Task: estimate the DFT-LDA result for TaMoS4 (space group P-6m2) (-1.5% biaxial strain in the (0001) plane).
Answer: density of states within about 0.2 eV of the Fermi level 0.379 states/eV per atom

Q: What does DFT (PBEsol) give for rhombohedral La2CdMoO6 (space group R-3) (-3% (0001) biaxial strain)?
A: The density of states within about 0.2 eV of the Fermi level is 0.454 states/eV per atom, the spin polarisation near the Fermi level is 100 %, the largest spin moment on one atom is 0.937 μB and the mean in-plane stress, positive in tension is -8.271 GPa.

Q: What does r2SCAN+rVV10 give for CuMg$_{2}$GeO$_{4}$ (space group Cm) (-1.5% uniaxial strain along [001])?
A: The density of states within about 0.2 eV of the Fermi level is 0.300 states/eV per atom.

Q: What does DFT (PBEsol) give for PtGe2 (space group Pnnm) (+3% shear strain between [010] and [100])?
A: The density of states within about 0.2 eV of the Fermi level is 0.368 states/eV per atom.

Q: What does DFT (PBE) give for the Fe-Mn-Pt-Ni compound FeMn$_{3}$PtNi$_{3}$ (space group P$\bar{4}$m2)?
A: The density of states within about 0.2 eV of the Fermi level is 0.768 states/eV per atom, the spin polarisation near the Fermi level is -7.11 % and the largest spin moment on one atom is 3.281 μB.

Task: estimate the DFT (PBE) result for a 2D sheet of NbSe$_{2}$ (niobium(IV) selenide).
Answer: density of states within about 0.2 eV of the Fermi level 0.908 states/eV per atom

Q: What does DFT-LDA give for AgWO3 (space group Pm-3m)?
A: The density of states within about 0.2 eV of the Fermi level is 0.215 states/eV per atom.

Task: estimate the PBEsol+SOC result for TiWN2 (space group P-6m2) (remark: doubtful: the average over energy may be far from the value at the Fermi level itself, and can even change the other way).
Answer: density of states within about 0.2 eV of the Fermi level 0.474 states/eV per atom